Computed values

compound & space group & method & result & measured \\
\hline
orthorhombic potassium metagallate & Pna2_1, no. 33 & PBE & heat of formation -1.82 eV atom⁻¹ & - \\
BaAgPb & P-6m2 & r2SCAN & crystal density 7.84 g/cm3; decomposition energy ΔE_d (compound minus competing phases) 22 meV atom⁻¹; cohesive energy (E_coh) 3.08 eV atom⁻¹; Fermi-level density of states 0.20 per eV per atom & - \\
triclinic CuNbI6 & P-1, no. 2 & r²SCAN+rVV10 & total magnetic moment per atom 0.00 Bohr magnetons per atom & - \\
ZrSiBr & P4/nmm & optB86b-vdW & crystal density 5.30 g/cm3; Fermi-level density of states 0.402 per eV per atom & - \\
orthorhombic ZrTiCu & Cmcm, no. 63 & PBE & average volume per atom 17.4 Å3/atom & - \\
tetragonal LaAu2ZnSi & I4mm, no. 107 & r2SCAN & incompressibility 106 GPa & - \\
dolomite-type MnSn(BO3)2 & - & PBE+U & crystal density 4.59 g/cm3 & density 4.78 g/cm³ (tusionite, dolomite type, calculated from cell, X-ray) \\
tetragonal RbSrAlF6 & I-4, no. 82 & HSE06 & heat of formation -3.64 eV atom⁻¹ & - \\